Calculated properties

compound	case	theory	remark	quadrupole coupling C_Q of ⁶⁷Zn [MHz]	field-gradient asymmetry η
low-density non-crystalline InGaZnO4 (mass density 4.75 g/cm³)	Zn atom (bonded to 4 O; 3.69 Å from the defect) at interstitial H (charge +1; as a hydroxyl; nearest metals In at 2.6 Å, In at 2.6 Å, Zn at 3.7 Å, Zn at 3.7 Å and Zn at 3.8 Å)	DFT-r2SCAN	such values missed their lab check; a learned potential made the glass	23.5	0.14